Calculated properties

Compound & Space group & measured & Method & Remark & Result \\
\hline
CrVO4-type indium orthovanadate & - & - & HSE & - & calculated VBM–CBM gap 4.83 eV \\
Ir$_5$TiP & P4/mmm, tetragonal & - & PBEsol+DMFT & - & calculated VBM–CBM gap 0.00 eV \\
In2Ga2P3Bi & Cmm2 & - & r²SCAN & - & Hill shear modulus 33.37 GPa; E$_{VRH}$ 84.98 GPa; Poisson's ratio from the Hill-averaged bulk and shear moduli 0.273; polycrystalline longitudinal sound velocity 4.432 km/s; aggregate shear-wave velocity V$_S$ 2.476 km/s; Θ$_D$ (elastic) 278.5 K \\
Al$_2$Ti & P6/mmm, hexagonal & Al2Ti (I41/amd): density = 3.512 g/cm³ (X-ray density) & GGA-PBEsol & - & ρ 3.571 g/cm³; avg. NN distance r$_{NN}$ 2.637 Å; lattice parameter a 4.344 Å; unit-cell edge length c 2.898 Å; average nearest-neighbor distance at the 14-coordinate Ti site 2.897 Å \\
GaCoFeHf & F$\bar{4}$3m, cubic & - & HSE & without LO-TO splitting & highest phonon wavenumber at q = 0 (without LO–TO splitting) 275 cm^-1 \\
InSrNaF$_6$ & P312, trigonal & - & r²SCAN & - & volume 15.9 Å^3/atom \\
TaHfTiSe$_6$ & P3m1, trigonal & - & rVV10 & - & incompressibility 39 GPa \\
TiAg$_2$BeS$_4$ & I$\bar{4}$2m, tetragonal & - & HSE & without LO-TO splitting & highest phonon wavenumber at q = 0 (without LO–TO splitting) 486 cm^-1 \\